Calculated properties

Within r²SCAN, Cs2HfO3 (space group Cmce, no. 64) is found to have a V/N of 24.6 Å³/atom.
Within GGA-PBEsol, Ga2Te5 (space group I4/m, no. 87) (+1% strain applied along the [100] axis) (remark: doubtful) is found to have an effective mass of electrons of 0.15 m_0.
C6H6In2F2O4 (space group P-1, no. 2) was studied in r²SCAN+D3(BJ), where its unit-cell parameter a equals 5.216 Å, its b-axis lattice constant equals 5.253 Å, its unit-cell parameter c equals 8.106 Å, its density equals 3.187 g/cc, its mean NN distance equals 1.228 Å and its distance from carbon to the closest atom in its first coordination shell equals 1.084 Å.
Pb4GeS2Se3 (space group R-3m) (on the lattice of Pb4SnS2Se3) was studied in GGA-PBEsol (remark: doubtful: the gap is so narrow that the bands may be inverted), where its effective mass of electrons equals 0.12 m_0.